Computed values

Formula; Space group; Case; Method; Remark; Result
cubic Sc2O3; Ia-3; F on O's site, in its lowest form at each charge; DD-r2SCAN; "the supercell may bias an open shell's anisotropy; not checked against measurements"; "lowest principal value of the elastic dipole (positive if it expands the crystal) (charge 0) 3.4 eV; middle principal value of the elastic dipole (positive if it expands the crystal) (charge 0) 4.5 eV; highest principal value of the elastic dipole (positive if it expands the crystal) (charge 0) 5.0 eV"
β-Si3N4(0001) with 6.0 NH2 and 6.0 NH per nm²; -; "reaction N-Hf(NH2)(NMe2)2* + NH3 → N-Hf(NH2)2(NMe2)* + HNMe2 (co-reactant's ligand exchange; following N-H* + Hf(NMe2)4 → N-Hf(NMe2)3* + HNMe2 and then N-Hf(NMe2)3* + NH3 → N-Hf(NH2)(NMe2)2* + HNMe2; the grafted Hf is bonded to one NH and one NH2 of the surface), 1.50 nm² cell"; HSE06-D3(BJ)//r2SCAN+rVV10; r2SCAN+rVV10 missed its lab check on barriers; "activation barrier (from the adsorbed state) 0.81 eV; transition-state energy (relative to the separated reactants) 0.21 eV; reverse barrier (from the adsorbed products) 0.39 eV; overall barrier (largest rise from any state to a later one, desorption included) 0.84 eV"
a-HfO2 with an OH site density of 6.7 sites/nm²; -; "reaction [C2H5S]* + HfCl4 → Cl* + [C2H5S]HfCl3 at a full inhibitor layer of ethanethiol (bound by EtSH + OH* → C2H5S* + H2O; 3.3 per nm²), cell footprint 1.19 nm²"; ωB97M-V//r2SCAN+rVV10; "not checked against measurements; from a constrained structure, not a true saddle; one patch of a glass that a learned potential made; the constraint may raise the top; the products lie above the transition state"; transition-state energy (relative to the separated reactants) -0.68 eV
single gas-phase pair of neutral V and Re atoms; -; lowest electronic state found, head-on collision, vs. center-of-mass energy; scalar-relativistic r2SCAN; not checked against measurements; "distance of closest approach (at 300 eV) 0.838 Å; distance of closest approach (at 1000 eV) 0.629 Å; distance of closest approach (at 3000 eV) 0.452 Å"
wurtzite ZnO; P63mc; Ni on Zn's site, charge +1, spin 3/2, about C3v symmetry, nucleus: Zn with 4 O at 1.96 to 2.03 Å, 3.22 Å from the atom with the most spin, mean of 3 alike; DFT-HSE06; -; "quadrupole coupling eQVzz/h of ⁶⁷Zn 10.4 MHz; field-gradient asymmetry η 0.23; net spin on the atom (in its Voronoi cell) 0.003 electrons; net s spin on the atom (in its PAW sphere) -0.001 electrons; net p spin on the atom (in its PAW sphere) 0.001 electrons; net d spin on the atom (in its PAW sphere) 0.003 electrons"
a-SiO2 with an OH site density of 4.1 sites/nm²; -; "reaction Ru(chd)(CO)3 → Ru(chd)(CO)2* + CO (Ru(chd)(CO)3 = tricarbonyl(1,3-cyclohexadiene)ruthenium) at a full inhibitor layer of bis(dimethylamino)dimethylsilane (bound by SiMe2(NMe2)2 + H* → SiC4H12N* + C2H7N; 2.1 per nm²), supercell area 1.45 nm², p_gas = 10 Pa"; transition-state theory on ωB97M-V//r2SCAN+rVV10; "not checked against measurements; one patch of a glass that a learned potential made; the slab has a lower form; with estimated vibrations"; "log10 of the net rate per site in s⁻¹, ignoring competing reactions (150 °C) -14.5; log10 of the net rate per site in s⁻¹, ignoring competing reactions (250 °C) -11.8; log10 of the net rate per site in s⁻¹, ignoring competing reactions (350 °C) -9.9"
Al2O3 (amorphous, 7.2 surface OH per nm²); -; "Cl atom (bonded to W; one of 4 alike) of intact adsorbed WOCl4, adsorbate coverage of 0.90 per nm²"; PBEsol ΔSCF on r2SCAN+rVV10 geometries; "not checked against measurements; one small patch, and a learned potential made the glass; the surface is metastable, as it has a lower form; a bond of the surface opens"; core-level Cl 2p3/2 binding-energy shift (relative to Cl bonded to W in gaseous WOCl4) -1.92 eV
*CH3N(CH)CH3 → *CH3N(CH)CH2 + *H over Cu(111); -; -; r2SCAN+rVV10//rev-vdW-DF2; not checked against measurements; reaction energy (each species adsorbed separately) 0.35 eV
Nb; Im-3m; free-standing 0.45 nm diameter [110] nanowire, 4 atoms per repeat; PBEsol on rescaled r2SCAN geometries; "not checked against measurements; run without spin, though it may be magnetic"; "excess energy over the bulk crystal (0 K) 2.740 eV/atom; excess energy per nominal surface area (0 K) 2.73 J/m²"
La-doped wurtzite AlN with La on 8.33% of cation sites; -; (0001) film, -2% biaxial strain, one Al44La4N48 SQS; DFT-r2SCAN; not checked against measurements; "lattice constant a 3.120 Å; lattice constant c 5.145 Å"
gaseous Ir(EtCp)(C2H4); -; name: (ethylcyclopentadienyl)(ethylene)iridium; ωB97X-D3(BJ); -; "shortest Ir-C distance (center to ligand) 2.063 Å; longest Ir-C distance (center to ligand) 2.255 Å; C2H4-Ir-EtCp angle 156 degrees"
gas-phase reaction SiCl3(OtBu) → SiCl3(OH) + Me2C=CH2; -; -; PBE0-D3(BJ); -; "magnitude of the transition state's imaginary frequency 880 cm-1; C-H distance in the transition state (breaking bond) 1.197 Å; O-C distance in the transition state (breaking bond) 2.365 Å; O-H distance in the transition state (forming bond) 1.550 Å"
tetragonal polymorph of HfO2 (P42/nmc) with 3.12% of its cation sites taken by Lu and 3.12% by Ta; -; σ = 0, single SQS configuration, Hf30LuTaO64; r2SCAN+rVV10; "this method missed its lab check; the cell is held, and may deform if free; functionals disagree widely"; "mean static permittivity (at fixed strain) 81.2; lowest principal static permittivity (at fixed strain) 17.9; middle principal static permittivity (at fixed strain) 86.6; highest principal static permittivity (at fixed strain) 139.2"
SiO2 on the {0001} faces of 4H-SiC; -; "Si dangling bond (backed by three C) with added F (charge 0; 0.1 Å into the 4H-SiC from the interface at the Si face (0001) of 4H-SiC; nearest its centre are F at 0.8 Å, Si at 0.8 Å and C at 2.1 Å) in a stack"; PBEsol on HSE06 geometries; "atoms' shifts narrowly missed their lab check; one small model of the interface"; "initial-state Si 2p binding-energy shift caused by the defect (one atom 2.9 Å from the defect's centre) 0.01 eV; initial-state O 1s binding-energy shift caused by the defect (one atom 3.1 Å from the defect's centre) -0.09 eV; initial-state Si 2p binding-energy shift caused by the defect (one atom 3.1 Å from the defect's centre) 0.03 eV; initial-state Si 2p binding-energy shift caused by the defect (mean over 2 atoms 3.2 Å from the defect's centre) 0.03 eV; initial-state O 1s binding-energy shift caused by the defect (one atom 3.3 Å from the defect's centre) -0.03 eV; initial-state Si 2p binding-energy shift caused by the defect (one atom 3.3 Å from the defect's centre) -0.09 eV"
transition state of the gas-phase ligand metathesis of WOF4 with Al(CH3)3 yielding WO(CH3)F3 and Al(CH3)2F; -; step 2 of 2 on the singlet surface; ωB97X-D3(BJ); -; "Al-F distance (bond that the reaction forms) 1.71 Å; Al-F Mayer bond order (bond that the reaction forms) 0.82"
Al_Si in MoSi2(112) (tetragonal phase, Si termination, depth 2.5 Å); -; -; RPBE on rescaled rev-vdW-DF2 geometries; the same calculation in rev-vdW-DF2 missed its lab check on pure metals; "substitution energy (Al taken from solid Al, Si returned to solid Si) 0.20 eV; segregation energy (from the like site 4.4 Å deep, negative if this site is favored) 0.02 eV"